DFT results

r²SCAN predicts that Ho5Tl4 (space group P63/mcm) has a volume of 27.1 A^3/atom.
r²SCAN+U predicts that MoO2 (space group Pnma) has a largest local moment of 1.24 μ_B, a magnetization of 0.65 T, an abs(P(E_F)) of 100 % and a min(E_non-FM) − E_FM of 22 meV per magnetic atom.
DFT-LDA predicts that IrYSi (space group Pnma) has a bulk modulus of 164 GPa.
r²SCAN+rVV10 gives RhAu7 (space group Fm-3m) a ΔE_f of 0.07 eV per atom.